compound & symmetry & case & functional & ionization potential [eV] \\
\hline
tetragonal Li$_{4}$NH (lithium nitride hydride) & I4$_{1}$/a & (001) face, 4.9 Å film & LAK & 2.58 \\
chalcopyrite copper aluminium ditelluride(110) surface & - & 8.5 Å film & HSE06 & 5.61 \\
InN & - & (11-20) film, about 7 Å thick & PBEsol & 5.44 \\
monoclinic HfTiO$_{4}$ (hafnium titanate) & P2/c & (001) face, 7.6 Å film & WC & 5.90 \\
RbPb2AsBr2 & P-6m2 & (11-20) surface, 6.4 Å film & r2SCAN+rVV10 & 4.61 \\
WTe$_{2}$ (tungsten(IV) telluride) & - & two-dimensional crystal & HSE06+D3(BJ)-ATM & 4.98 \\
tetragonal SnPbO$_{2}$ & P4/nmm & two-dimensional crystal, 2 layers & r²SCAN & 5.59 \\
hexagonal VN (vanadium(III) nitride) & P6$_{3}$mc & (11$\bar{2}$0) face, 5.9 Å film & PBEsol & 4.51 \\